Calculated properties

Mg₃Zn₂O₅ (R3̄m)
functional: r²SCAN
electron band mass: 0.34 m0

ScIn₂GaN₄ (P3m1), biaxial ε∥ = +1.2%, (0001) plane
functional: WC
electron band mass: 0.13 m0

CrTaNb₂N₄ (R3̄m)
functional: MACE-MPA-0 (machine-learned potential)
Hill shear modulus: 53.21 GPa
Young's modulus (Voigt–Reuss–Hill average): 150.5 GPa
elastic modulus C11: 381.6 GPa
elastic modulus C12: 228.9 GPa
elastic modulus C13: 273.1 GPa
elastic modulus C33: 332.2 GPa

SnSi2CGe2 (P3m1)
functional: LAK
remark: doubtful: the cell's symmetry or starting geometry may have kept it from a lower structure
near-Fermi-level density of states (DOS, window half-width ≈ 0.2 eV): 0.244 states/eV per atom